Calculated properties

formula & case & method & remark & segregation energy E_seg (zero: solute substituting in bulk RhAl, negative: bound) [eV] \\
\hline
Rh-for-Al substitution at the Σ5 (310)[001] symmetric tilt grain boundary in RhAl of CsCl type & on an Al site 1.3 Å from the boundary plane, one antisite atom per 0.84 nm² & r2SCAN & not checked against measurements & -1.03 \\